Computed values

BiTlLi2 (Fm-3m, #225) | r2SCAN+rVV10 | elastic shear modulus 23 GPa | Young's modulus 57 GPa
NaCl-type thorium monoarsenide | r²SCAN | magnetic moment per atom 0.0 μB per atom
TiS2 (titanium disulfide) (P-3m1, #164) | r²SCAN | theoretical density 3.07 g/cm³ | formation energy with respect to competing phases -33 meV per atom | atomisation energy per atom 5.03 eV/atom [observed: density 3.27 g/cm³ (C6), cohesive energy 326.2 kcal/mol (CdI2 type)]
IrTi3N(001) surface (Cmcm, #63) | GGA-PBEsol | E_surf 2.4 J m⁻²
Sb2Se2S (R-3m, #166) | r2SCAN+rVV10 (remark: no self-trapped carrier was found) | hole self-trapping energy 0.00 eV
CuZr2Si2 (C2/m, #12) | r2SCAN+rVV10 | theoretical density 6.18 g/cm³ | formation energy with respect to competing phases 7 meV per atom | atomisation energy per atom 5.98 eV/atom | total DOS at the Fermi energy 0.42 per eV per atom
CaBi2S4 (R-3m) | HSE06+D3 | formation energy from the elements -1.0 eV/atom
AlIn7As8 (F-43m, #216) | HSE | theoretical band gap 0.7 eV
α-Bi2Rh | r2SCAN+rVV10 | theoretical density 11.81 g/cm³ | formation energy with respect to competing phases -49 meV per atom | atomisation energy per atom 3.87 eV/atom | total DOS at the Fermi energy 0.16 per eV per atom [observed: density 11.94 g/cm³ (α, X-ray)]
CoCu16Sr7O24 (P1, #1) | r2SCAN+U (remark: the magnetic order is undecided) | magnetic moment per atom 0.1 μB per atom
Zn4Fe4Rh3VO16 (C2/m) | r2SCAN+U | maximum on-site magnetic moment 4.00 Bohr magnetons | saturation magnetization 0.08 T | energy by which FM order is favored over the best competing order -29 meV per magnetic atom
Ga4HgSb4Te(11-20) surface (R3m, #160) | DD-RSH-CAM, as a correction to r2SCAN+rVV10 | DD-RSH-CAM electron affinity 4.10 eV | DD-RSH-CAM ionization energy (IE) of the lowest-energy facet 4.78 eV
Ag7Cd4InGe4S16 (P1) | r²SCAN | elastic shear modulus 13 GPa | Young's modulus 36 GPa
SnZn4Mg7O12 (P3m1, #156) | r2SCANh | atomic volume 10 Å³/atom
Bi2Mg2Ba (P-3m1, #164) | HSE | theoretical band gap 1.1 eV
Pu2Cu7 (R-3m) | r²SCAN | formation energy from the elements -0.1 eV/atom